DFT results

Task: estimate the r²SCAN on HSE06 geometries result for a N dopant on an O site adjacent to a La vacancy in hexagonal lanthanum(III) oxide (P3̄m1) (charge +1, spin 1/2, on the O site with 4 La at a mean 2.39 Å, about C1 symmetry, nucleus: La with 7 O at 2.35 to 2.61 Å and 1 N at 2.96 Å, 2.96 Å from the atom with the most spin) (remark: the isotropic part lacks core polarization).
Answer: A_iso(¹³⁹La) 24.9 MHz and anisotropic ¹³⁹La hyperfine coupling constant b (A∥ = a + 2b) 1.53 MHz